Calculated properties

- Ti3Ta3Sb2 (No. 155), 121Sb Mössbauer spectrum: r2SCAN meta-GGA Sb Mössbauer isomer shift with respect to InSb 3.34 mm/s, signed quadrupole coupling constant (QCC) of Sb -0.32 mm/s, EFG V_zz (Sb) 0.73 ×10²¹ V/m², EFG asymmetry parameter η at the Sb site 0.00
- AlGeO3 (No. 162): r2SCAN meta-GGA hole eff. mass (ab plane) 1.9 m₀, effective hole mass along the crystallographic c axis 0.36 m₀
- La3YGa4 (No. 123): r2SCAN meta-GGA optical absorption per unit volume of a small spherical particle in water between 400 and 700 nm 15 μm²/μm³, optical absorption per unit volume of a small spherical particle in water between 700 and 1350 nm 3.4 μm²/μm³
- TaPt6Cu5 (No. 65): r2SCAN meta-GGA product of resistivity and electron mean free path along the least favourable axis 14.6 ×10⁻¹⁶ Ω m²